{"formula": "SrMg2As2 (0001)/Cu2HgGeS4 (110) interface", "xc": "r2SCAN+rVV10", "work of separation (WoS) [J/m²]": 0.71, "shortest interfacial contact distance [Å]": 2.35, "interfacial dipole shift [eV]": -1.38}